Calculated properties

1. monoclinic LiLu₂O₆Ru (P2₁/c, monoclinic), -1.6% strain applied along the [010] axis: HSE06 longest center-to-vertex distance in the Lu coordination polyhedron 2.877 Å, strain averaged over the two transverse directions 0.792 %